Simulation summary

HSE06 ΔSCF on r2SCAN geometries predicts that a Zn atom (with a share of the trapped electrons; neighbours O at 2.07, 2.18, 2.26 and 2.38 Å; nearest metal In at 2.68 Å; 5.28 Å from the defect) at interstitial H (charge -1; as a hydroxyl; nearest metals In at 2.3 Å, Zn at 2.3 Å, Zn at 2.6 Å, In at 2.7 Å and In at 2.8 Å) in amorphous InGaZnO_x (In/Ga/Zn molar ratio 3/1/1) (remark: not checked against measurements; a learned potential made the glass; it may ionize in a larger cell; metals trap two of the electrons, and in HSE06 such forms are almost never as stable as charge +1; without the cell's charged background, about 0.2 eV higher per unit of positive charge) has a core-electron binding energy shift ΔCEBE of Zn 2p from the Zn mean in the defect-free film of 0.00 eV.
DFT-r2SCAN gives an H atom (of a hydroxyl; nearest O at 0.969 and 2.46 Å; its O has Ga at 1.87 Å (which has 4 O), Ga at 1.96 Å (3 O)) at an O vacancy holding two H (charge +2; as one H on metal and a hydroxyl; the missing O was bonded to 2 Ga and 1 Zn; nearest metals Ga at 1.8 Å, Ga at 1.9 Å, Zn at 3.2 Å, Ga at 3.4 Å and Ga at 3.5 Å) in amorphous ternary oxide containing gallium and zinc in a mole ratio of 2 to 1 (remark: such values missed their lab check, which had only other elements; a learned potential made the glass) a C_Q (e²qQ/h) of ²H of 0.288 MHz and an asymmetry ηQ of the quadrupole coupling tensor of 0.07.
TASK on r2SCAN+rVV10 geometries predicts that a shorted capacitor of polar (Pca21) Hf0.5Zr0.5O2 (001) between Ti-ended TiN(111) electrodes (8 cation planes thick, ordered alloy, rock-salt TiN strained to fit the film, abrupt single-domain model, polarization counted from cubic fluorite, with Zr in place of all the outermost cations at its top interface, polarized away from the top interface) (remark: the same calculation in HSE06 missed its lab check; the film became distorted at an interface) has an electron injection barrier at the electrode from which the polarization points away of 1.18 eV, a φBn at the interface where P points from the film into the electrode of 0.51 eV, a φBp at the interface where P points from the electrode into the film of 4.13 eV and a hole Schottky barrier height with polarization pointing toward the interface of 4.80 eV.
harmonic transition-state theory on rev-vdW-DF2 predicts that SiHCl₃(ads) → SiHCl₂(ads) + Cl(ads) on Mo₃Si(110) (Si termination, F precoverage 14.8 nm⁻²) (1.35 nm² surface supercell) (remark: this method missed its lab check on clean surfaces' barriers; the layer has a lower arrangement that the search missed; the barrier may be too high, as the path starts above the reactants' lowest state; the surface itself rearranges; counts from the reactant's rearranged layer; the top may be too high, as its layer is in a higher form than the reactant's; may include a further rebuilding of the surface; a lower path may have been missed) has a log10 of the reactive sticking probability at 300 °C, assuming no blocking by the layer of -32.8.
HISS gives interstitial O near the SiO₂ interfaces with the +c and −c polar faces of 4H-SiC (interface model 3) (interface 1, SiO₂ against the Si face ((0001)) of 4H-SiC, 5.6 Å into the 4H-SiC, bonded to 1 C and 2 Si when charged +2, to 4 Si when charged -2) (remark: one site in one model; a charge may be bound only by the small cell; its depth differs with its charge; the same calculation in HSE06 missed its lab check) an effective correlation energy U_eff at charge state 0 of 3.49 eV and an effective correlation energy U_eff at charge state -1 of -2.01 eV.
r2SCAN+rVV10 predicts that HBr-covered tetragonal SrTiO₃(001), TiO₂-terminated, at 2.5 HBr per nm², starting from the bare surface (surface unit cell of 1.21 nm²) (remark: a rebuilt layer, which a real surface needn't reach) has a mean Bader charge before modification of surface O bonded to 1 H of the added atoms of -1.25 e, a mean net atomic charge (Bader) after modification, surface O with 1 added H neighbours of -1.29 e, a mean length of the intact back bonds to Sr, Ti before the modification (surface O bonded to 1 H of the added atoms) of 2.311 Å and a mean length of the intact back bonds to Sr, Ti after the modification (surface O bonded to 1 H of the added atoms) of 2.533 Å.
DFT-HSE06 gives V_O–N complex near the a-Al₂O₃/a-InGaZnO₄ interface (0.7 angstroms inside the InGaZnO₄ (amorphous) from interface 2) (remark: one site in one model; shallow levels aren't counted; the passivant doesn't stay bonded at the defect; includes a wider rearrangement of the stack; a more oxidized form may be more stable; its depth differs with its charge) a thermodynamically stable charge state with EF at the valence band maximum of amorphous InGaZnO₄ of 5 e.
PBEsol on HSE06 geometries predicts that nickel at an interstitial site (Niᵢ) in sapphire (Al₂O₃) (charge +2, spin 1, about S6 symmetry, nucleus: Al with 6 O at 1.82 to 1.98 Å and 1 Ni at 2.24 Å, 2.24 Å from the atom with the most spin, mean of 2 alike) has an aluminum-27 nuclear quadrupole coupling eQV_zz/h of -2.62 MHz and a Voronoi atomic spin population ρ of -0.005 electrons.
LAK + Landauer transport gives Si in bcc W (at the Σ3 (110) twist GB) (replacing W, 1.17 solute atoms per nm²) (remark: the same calculation in r2SCAN missed its lab check on pure metals' clean boundaries; the functionals differ widely on the added resistance; may not be converged) an excess specific resistance relative to the clean boundary of -0.050 fΩ m², a Sharvin-corrected specific resistance of 2.02 fΩ m², a mean electron reflectivity of 58.5 % and a Landauer conductance per unit area of 0.2896 ×10¹⁵ S/m².
DFT-r2SCAN gives a regular Si-N bond near the interface of Si3N4 on Si(001) (0.5 Å into the Si from interface 1, total charge 0, reaction: among the atoms of Si-N + HF, a step that breaks F-H and forms Si-F and N-H) (remark: one path at one site in one model; a more direct path may be much lower; not checked against measurements) an Ea (forward) of 0.56 eV and a reverse barrier of 0.69 eV.
BEEF-vdW on rev-vdW-DF2 geometries predicts that an ordered monolayer of the thiol C8H18S (R-SH → RS* + ½ H2, R = octyl) on uncoated RuAl(110) substrate (grafting density 3.99 molecules/nm², 1 per simulation cell) (remark: not checked against measurements; r2SCAN+rVV10's magnetism here may be an artefact) has a per-molecule reaction energy ΔEr (from the uncoated surface and gaseous reactant, ΔEr < 0 favorable) of -2.29 eV and a substrate work function before coating of 4.91 eV.
HSE06-D3(BJ)//r2SCAN+rVV10 gives the ligand transfer F* + AlCl3 → Cl* + AlFCl2, which hands Cl to a top Si atom (originally bonded to 3 N and 1 F) on (0001) surface of β-Si₃N₄ covered with 6.0 F/nm² and 6.0 NH/nm² (surface unit cell of 1.50 nm²) (remark: not checked against measurements) an adsorption energy E_ads prior to reaction, with negative values for exothermic adsorption of -1.13 eV, an E_rxn, isolated reactants to isolated products of 0.32 eV, a reaction energy from the separated reactants to the adsorbed products, before desorption of -0.82 eV and a reaction energy of the product desorption step of 1.14 eV.
optB86b-vdW on r2SCAN geometries gives Be impurity in hafnium nitride (HfN) [Fm-3m] (element-rich limits at μi = μi(pure element) or where a vacancy formation energy reaches zero, other compounds neglected) (remark: not checked against measurements) an equilibrium activation energy for diffusion by the interstitial mechanism, relative to its most stable site (Hf-rich limit) of 5.34 eV and an equilibrium activation energy for diffusion by the interstitial mechanism, relative to its most stable site (N-rich limit) of 5.98 eV.
HSE06 on r2SCAN+rVV10 geometries predicts that antipolar orthorhombic (Pbca) Hf₀.₅Zr₀.₅O₂ doped with 12.5 cat.% Y, charge-compensated by oxygen vacancies on 3.12% of the O sites (in-plane lattice fixed to the polar phase's (001) plane at -2% biaxial strain, most stable orientation of this phase, one Hf₁₄Zr₁₄Y₄O₆₂ special quasirandom structure) (remark: not checked against measurements) has a calculated band gap (counting any defect levels) of 5.4 eV.
ωB97X-D3(BJ) predicts that the gas-phase addition MoO₂(C5H7O2)2 + HCHO → Mo(HCOO)(C5H7O2)2(OH) (acac: acetylacetonate) has an atomic charge of Mo in the first reactant from Hirshfeld population analysis of 0.93 e, a second reactant's reacting H–C bond length of 1.12 Å and a Mayer bond order of the reacting H-C bond in the second reactant of 0.94.
r2SCAN-D4//ωB97X-D3(BJ) predicts that gas-phase ligand exchange between Al(CH₃)₂Cl and BBr₃ to form Al(CH₃)BrCl and BBr₂CH₃ (remark: not checked against measurements) has a reaction enthalpy ΔHr (298 K) of -106.3 kJ/mol.